Computed values

Crystal; Space group; Functional; Result
La₂CuS₄; P2₁/c; DFT-r2SCAN; calculated smallest valence-to-conduction band separation at the same k-point 1.84 eV
CuMg₂GaS₄; I4̄2m; HSEsol; "calculated smallest valence-to-conduction band separation at the same k-point 2.97 eV; density 3.17 g/cm3; signed distance to the hull of all other phases (positive above) 50 meV/atom"
Sn₅W₈O₂₂; P6₃/m; DFT-HSE06; "calculated smallest valence-to-conduction band separation at the same k-point 2.46 eV; density 8.26 g/cm3; signed distance to the hull of all other phases (positive above) -12 meV/atom"
CdGa₄Sb₄S; Cm; DFT-HSE06; "calculated smallest valence-to-conduction band separation at the same k-point 0.83 eV; calculated Eg (with SOC) 0.69 eV"